Task: estimate the LAK on r2SCAN geometries result for N-site-doped AlN (P63mc, [Se]/([Se]+[N]) = 2.78%, N_Se = 1.3×10²¹ cm⁻³) (neutral dopant array, unrelaxed cell (undoped r2SCAN lattice), site symmetry m, SOC off) (remark: not checked against measurements).
Answer: lowest majority-spin CBM sublevel shift (doped minus undoped) -1.583 eV, share of spectral weight held by the lowest level resulting from the splitting of the majority-spin CBM 14 %, doping-induced shift of the second-lowest sublevel of the split conduction band edge (majority spin) 0.050 eV and w2 of the split conduction band minimum (majority spin) 74 %

Task: estimate the HSE06 on r2SCAN geometries result for Zn2SnO4 (P4122) with Ta on 6.25% of the Zn sites (1.5×10²¹ cm⁻³) (periodic array of neutral dopants, site beside 6 O, at the undoped r2SCAN lattice, site symmetry 1, no spin-orbit coupling) (remark: not checked against measurements; the conduction band edge is ill-defined).
Answer: lowest majority-spin CBM sublevel shift (doped minus undoped) -1.278 eV, share of spectral weight held by the lowest level resulting from the splitting of the majority-spin CBM 39 %, doping-induced shift of the second-lowest sublevel of the split conduction band edge (majority spin) 0.585 eV and w2 of the split conduction band minimum (majority spin) 54 %